{"formula": "Y4Cu3Sb8", "sg": "I-42m", "xc": "r2SCAN meta-GGA", "Sb 5p PDOS per atom integrated over occupied states": 3.6, "Sb 5p-band center vs. EF (occupied states) [eV]": -3.07}
{"formula": "PtF5", "sg": "P21/c", "xc": "r2SCAN+rVV10", "Pt 5d PDOS per atom integrated over occupied states": 7.1, "Pt 5d-band center vs. EF (occupied states) [eV]": -4.54, "F 2p PDOS per atom integrated over occupied states": 5.4, "F 2p-band center vs. EF (occupied states) [eV]": -3.49}
{"formula": "NiPd2As2", "sg": "Ibam", "xc": "r2SCAN meta-GGA", "Ni 3d PDOS per atom integrated over occupied states": 8.8, "Ni 3d-band center vs. EF (occupied states) [eV]": -2.22, "Pd 4d PDOS per atom integrated over occupied states": 9.2, "Pd 4d-band center vs. EF (occupied states) [eV]": -3.30, "As 4s PDOS per atom integrated over occupied states": 1.7, "As 4s-band center vs. EF (occupied states) [eV]": -11.38}
{"formula": "Hf4CoCuP2", "sg": "Pm", "xc": "r2SCAN meta-GGA", "P 3p PDOS per atom integrated over occupied states": 3.8, "P 3p-band center vs. EF (occupied states) [eV]": -4.61}
{"formula": "TaMo6", "sg": "R-3", "xc": "r2SCAN meta-GGA", "Ta 5d PDOS per atom integrated over occupied states": 3.9, "Ta 5d-band center vs. EF (occupied states) [eV]": -2.51, "Mo 4d PDOS per atom integrated over occupied states": 5.2, "Mo 4d-band center vs. EF (occupied states) [eV]": -2.78}
{"formula": "NaNi(CO3)2", "sg": "R-3", "xc": "r2SCAN+U", "Ni 3d PDOS per atom integrated over occupied states": 8.1, "Ni 3d-band center vs. EF (occupied states) [eV]": -2.87, "C 2p PDOS per atom integrated over occupied states": 1.3, "C 2p-band center vs. EF (occupied states) [eV]": -6.39, "O 2p PDOS per atom integrated over occupied states": 4.8, "O 2p-band center vs. EF (occupied states) [eV]": -3.59}
{"formula": "LiSrC3O3N3", "sg": "C2/c", "xc": "r2SCAN meta-GGA", "C 2p PDOS per atom integrated over occupied states": 1.7, "VBM-referenced center of mass of the occupied C 2p partial DOS [eV]": -6.01, "O 2p PDOS per atom integrated over occupied states": 4.9, "VBM-referenced center of mass of the occupied O 2p partial DOS [eV]": -2.79, "N 2p PDOS per atom integrated over occupied states": 3.9, "VBM-referenced center of mass of the occupied N 2p partial DOS [eV]": -3.09}
{"formula": "Ba2PdZn3Ge4", "sg": "P-4m2", "xc": "r2SCAN meta-GGA", "Ge 4s PDOS per atom integrated over occupied states": 1.7, "Ge 4s-band center vs. EF (occupied states) [eV]": -8.24, "Ge 4p PDOS per atom integrated over occupied states": 3.5, "Ge 4p-band center vs. EF (occupied states) [eV]": -2.51}